formula & symmetry & case & theory & H–O bond length at the defect [angstrom] & d(H···O) from the defect H to the closest acceptor it faces [angstrom] & S–O bond length at the defect [angstrom] \\
\hline
monoclinic HfO2 & P21/c & S on O's site next to interstitial H, charge +3, at a 3-fold site of O, C1 symmetry & RPBE at r2SCAN's lattice & 0.983 & 1.915 & 1.718 \\